Simulation summary

(101) surface of α-cristobalite SiO2 with a single-silanol density of 4.9 nm⁻², C atom (in C9H23HfN2O; bonded to 3 H and N; 3.0 Å above the adsorbate-free surface's top heavy atom) of the adsorbed product of the step O-Hf(NEtMe)3* + iPrOH → O-Hf(NEtMe)2(OiPr)* + HNEtMe (earlier: Hf(NEtMe)4 binds at O-H and loses NEtMe as HNEtMe), at a coverage of 0.61/nm²
functional: PBEsol ΔSCF on r2SCAN+rVV10 geometries
remark: its lab check passed, but had no case like this; the product may have lower forms
core-level C 1s binding energy (from the vacuum level of the adsorbate-free surface, calibrated to one measured line): 290.97 eV